Q: What does PBEsol give for AlN (wurtzite), Lu content 8.33% of cation sites ((0001) film at +2% biaxial strain, one quasi-random Al44Lu4N48 cell) (remark: not checked against measurements)?
A: The longitudinal sound speed along c at open circuit is 8.75 km/s.

Task: estimate the PBEsol result for wurtzite GaN with B on 4.17% of the cation sites ((0001) film at +3% biaxial strain, one quasi-random Ga46B2N48 cell) (remark: not checked against measurements).
Answer: longitudinal sound speed along c at open circuit 7.72 km/s